Computed values

Task: estimate the r²SCAN result for a (221)-oriented surface of AgMg2InS4 (Cmmm).
Answer: surface energy 0.58 J/m^2

Q: What does HSE give for Ba3LaAlGeO8 (P21)?
A: The computed Eg^dir is 5.67 eV and the computed Eg (with SOC) is 5.67 eV.

Q: What does r²SCAN give for Zn4Si (P-3m1)?
A: The magnetic moment is 0.00 Bohr magnetons per atom.

Task: estimate the r2SCAN+rVV10 result for a (0001)-oriented surface of TlBa6Ag3Te14 (P63/mcm) (remark: may be polar).
Answer: surface energy 0.57 J/m^2

Q: What does HSE06 with spin-orbit coupling where it matters, at 300 K give for ZrSeS2 (P21/m) (carriers: holes)?
A: The valence-band DOS effective mass md* from HSE06 is 0.91 m0.

Q: What does r2SCAN's bands fitted to HSE06's (with spin-orbit coupling) give for CdZnAs4 (F222) (temperature: 900, bands: hse06, carriers: holes, doping: 19)?
A: The HSE06 band gap of the underlying bands, including spin–orbit coupling is 1.12 eV.

Task: estimate the r²SCAN result for LiAlTa2O5 (P-6c2).
Answer: E_form -2.51 eV per atom

Task: estimate the r²SCAN result for Dy6ReO12 (P21/c).
Answer: r2SCAN BTE mean free path Λ50 at 50% thermal conductivity accumulation at 300 K 40.9 nm and four-phonon scattering fraction for heat-carrying modes at 300 K from the Boltzmann transport equation with r2SCAN 4.5 %

Q: What does r2SCAN+U give for Ruddlesden-Popper Ca2MnO4 (I41/acd)?
A: The mean atomic volume is 11.5 A^3/atom.

Task: estimate the r²SCAN result for VMnRuOs (F-43m).
Answer: mean atomic volume 13.6 A^3/atom

Q: What does GGA-PBEsol give for a (0001)-oriented surface of LiYSi (P63/mmc)?
A: The surface energy is 1.28 J/m^2.

Task: estimate the AMSET (on r2SCAN's bands) result for Hf3ON3Cl (R-3m) (wavelength: 248, thickness: 2000, diameter: 50, bias: 3, gap: HSE06, bands: semilocal).
Answer: electron mobility (μe) in the PD 44.1 cm²/Vs and μp in the photodiode 30.5 cm²/Vs

Q: What does evGW0 give for InAlSe3 (R3m)?
A: The computed band gap is 2.31 eV.

Q: What does Boltzmann equation in the hybrid HSE06 give for CaFe2O4-type BaGd2O4 (remark: without scattering by spins)?
A: The max/min LTC anisotropy at 300 K (DFT-HSE06 + BTE) is 2.53, the LTC in the most thermally resistive direction at 300 K from the phonon Boltzmann equation at the HSE06 level is 2.56 W m-1 K-1 and the HSE06 lattice thermal conductivity κ_lat at 300 K, averaged over x, y and z is 4 W m-1 K-1.

Q: What does a learned potential, harmonic, on a structure that the potential relaxed and DFT didn't give for CrGeTaN4 (P4122)?
A: The lowest zone-center optical phonon frequency (MLIP, imaginary shown as negative) is -20 cm⁻¹, the MLIP highest zone-center phonon frequency without the non-analytical correction is 857 cm⁻¹, the phonon ω_min over cell-doubling q (ML potential, < 0 if imaginary) is 11 cm⁻¹, the MLIP minimum phonon frequency ω_min (negative if imaginary, otherwise 0) is -20 cm⁻¹ and the highest phonon wavenumber calculated with a machine-learning force field is 857 cm⁻¹.

Q: What does r²SCAN give for ZrAuGa (F-43m)?
A: The ΔE vs. competing phases is 31 meV atom⁻¹.

Task: estimate the HSE06, with r2SCAN's spin-orbit correction result for Sr2Ca2Bi3PaO12 (P1) (wavelength: 580, thickness: 600, diameter: 10, bias: 0.5, gap: HSE06, bands: semilocal).
Answer: computed photodiode band gap 1.36 eV

Task: estimate the HSE result for Aurivillius-phase CaBi4Ti4O15 (Cmc21).
Answer: mean atomic volume 12.6 A^3/atom

Task: estimate the r²SCAN result for NiSn3 (P63/m).
Answer: E_form 0.06 eV per atom

Q: What does r2SCAN+rVV10 give for Ni2GeTe3 (P21)?
A: The K0 is 92 GPa.

Q: What does HSE give for zinc-blende ScN?
A: The computed Eg^dir is 3.65 eV and the mass density is 3.40 g cm⁻³.
In the lab, ScN (Fm-3m) shows a density of 4.2 g/cm³. In the lab, ScN (rock-salt, Fm-3m) shows a smallest direct gap of 2.1 eV.

Task: estimate the r²SCAN result for KNaLaAg(BO3)2 (P21/c).
Answer: computed Eg^dir 2.90 eV

Q: What does r²SCAN give for a (013)-oriented surface of NaCoPdO4 (Imma) (non-spin-polarized)?
A: The surface energy is 1.53 J/m^2.

Task: estimate the r²SCAN result for PtBr2 (Pnnm).
Answer: E_form -0.27 eV per atom
In experiments on PtBr2 (phase not stated), the formation enthalpy is -82 kJ/mol, or -0.283 eV/atom (298 K).

Task: estimate the HSE result for BeMoO4 (F-43m).
Answer: computed Eg^dir 5.91 eV, computed Eg (with SOC) 5.64 eV, mass density 2.40 g cm⁻³ and ΔE vs. competing phases -42 meV atom⁻¹

Q: What does r2SCAN+D4 give for Pt4HfS6 (C2/m)?
A: The mass density is 7.61 g cm⁻³ and the ΔE vs. competing phases is 219 meV atom⁻¹.

Task: estimate the r²SCAN result for Os2IrAl4 (I4/mmm).
Answer: K0 229 GPa

Q: What does r²SCAN give for Be12SiB6 (P3m1)?
A: The magnetic moment is 0.00 Bohr magnetons per atom.

Task: estimate the HSE result for HgZn2Te3 (Cc).
Answer: computed band gap 1.44 eV

Task: estimate the r²SCAN result for Y11Fe12C18 (I4/mmm).
Answer: mass density 6.18 g cm⁻³, ΔE vs. competing phases 154 meV atom⁻¹, cohesive energy of the solid 5.98 eV per atom and density of states at the Fermi level 0.27 per eV per atom

Task: estimate the r²SCAN result for Ca2CrRe2O12 (P21).
Answer: E_form -2.26 eV per atom

Task: estimate the HSE result for Eu2BN2Br (R-3m) (remark: without scattering by spins).
Answer: lattice thermal conductivity along the a axis at 300 K from the Boltzmann transport equation with HSE06 5.68 W m-1 K-1, BTE-calculated LTC along the b axis at 300 K using HSE06 5.68 W m-1 K-1, κL,c (300 K, BTE, HSE06) 2.81 W m-1 K-1, isotopically pure mean κL at 300 K (HSE06, BTE) 4.77 W m-1 K-1 and largest principal value of the lattice thermal conductivity tensor at 300 K (HSE06, phonon BTE) 5.68 W m-1 K-1